Computed values

chalcopyrite CdSiSb2 by PET-OMat-S+D3(BJ) (machine-learned potential) (remark: without LO-TO splitting) -> ω_max(Γ) 333 cm⁻¹
K2Cd3SnP4 (Cm) by PET-MAD-S 1.6+D3(BJ) (machine-learned potential) (remark: without LO-TO splitting) -> ω_max(Γ) 314 cm⁻¹